* aqueous species SiH2(OH)–AsH2, before the bond indicated by the dash is attacked: B3LYP-D4/C-PCM Si-As distance (bond to the leaving group) 2.373 Å
* second transition state in the aqueous cleavage of the Si-As bond of SiH2(OH)-AsH2 (a cluster model of arsenic-doped silicon) by HF, 3 further explicit waters, etchant at 1 mol/L, associative path; at this point: Si-As breaks and 2 H transfers: B3LYP-D4/C-PCM Si-As distance (bond to the leaving group) 2.644 Å, magnitude of the imaginary frequency 853 cm-1
* second intermediate in the aqueous cleavage of the Si-As bond of Si(OH)3-AsH2 (a cluster model of arsenic-doped silicon) by F⁻, 3 further explicit waters, etchant at 1 mol/L, associative path; at this point: with the bond broken and a new group on the center: B3LYP-D4/C-PCM Si-As distance (bond to the leaving group) 4.354 Å, Si-F distance (new bond) 1.618 Å, angle between the new bond and the bond to the leaving group 167 degrees
* intermediate in the aqueous oxidation of the Si-As bond of SiH2(OH)-AsH2 (a cluster model of arsenic-doped silicon) by HO2⁻, 3 further explicit waters, etchant at 1 mol/L, multistep oxidation; at this point: adduct: B3LYP-D4/C-PCM Si-As distance (bond to the leaving group) 2.566 Å
* second intermediate in the aqueous oxidation of the Si-As bond of Si(OH)3-AsH2 (a cluster model of arsenic-doped silicon) by peracetic acid, 3 further explicit waters, etchant at 1 mol/L, multistep oxidation; at this point: adduct after the oxidant has split: B3LYP-D4/C-PCM Si-As distance (bond to the leaving group) 2.538 Å
* the second intermediate in the aqueous cleavage of the Si-As bond of SiH2(OH)-AsH2 (a cluster model of arsenic-doped silicon) by F⁻, 3 further explicit waters, etchant at 1 mol/L, associative path; at this point: with the bond broken and a new group on the center: B3LYP-D4/C-PCM Si-As distance (bond to the leaving group) 4.287 Å, Si-F distance (new bond) 1.638 Å, angle between the new bond and the bond to the leaving group 84 degrees
* the first intermediate in the aqueous oxidation of the Si-As bond of Si(OH)3-AsH2 (a cluster model of arsenic-doped silicon) by H2O2, 3 further explicit waters, etchant at 1 mol/L, multistep oxidation; at this point: adduct: B3LYP-D4/C-PCM Si-As distance (bond to the leaving group) 2.418 Å
* intermediate in the aqueous cleavage of the Si-As bond of SiH2(OH)-AsH2 (a cluster model of arsenic-doped silicon) by HF, 3 further explicit waters, etchant at 1 mol/L, associative path; at this point: adduct: B3LYP-D4/C-PCM Si-As distance (bond to the leaving group) 2.531 Å, Si-F distance (new bond) 1.772 Å, angle between the new bond and the bond to the leaving group 180 degrees
* first intermediate in the aqueous oxidation of the Si-As bond of Si(OH)3-AsH2 (a cluster model of arsenic-doped silicon) by peracetic acid, 3 further explicit waters, etchant at 1 mol/L, multistep oxidation; at this point: with the bond whole after the oxidant has split: B3LYP-D4/C-PCM Si-As distance (bond to the leaving group) 2.431 Å